DFT results

Within HSE06 ΔSCF on r²SCAN+rVV10 geometries, an N atom (in C4H12NSi; bonded to H, C and Si; accepting an H bond from N) of the adsorbed product of the step N-H* + SiH2(NHtBu)2 → N-SiH2(NHtBu)* + tBuNH2 on β-Si3N4(0001) with 6.0 NH2 and 6.0 NH per nm² (coverage 0.67 per nm²) (remark: its lab check passed, but had no case like this; the product may have lower forms) is found to have a binding energy E_b of the nitrogen 1s level with respect to the vacuum level of the surface without adsorbates (calibrated to one measured line) of 402.43 eV and a ΔBE(N 1s) vs. the substrate peak of 1.99 eV.

An N atom (in C12H33HfN4; bonded to 2 C and Hf; one of 3 alike) of reacted Hf(NEtMe)4 (turned into C12H33HfN4 (with H from the slab, on O)) on (0001) face of low quartz (α-SiO2), terminated by geminal silanols at 9.7 per nm² (coverage 0.70 per nm²) was studied in r²SCAN ΔSCF on r²SCAN+rVV10 geometries (remark: its lab check passed, but had no case like this; other products may be lower), where its binding energy E_b of the nitrogen 1s level with respect to the vacuum level of the surface without adsorbates (calibrated to one measured line) equals 402.67 eV.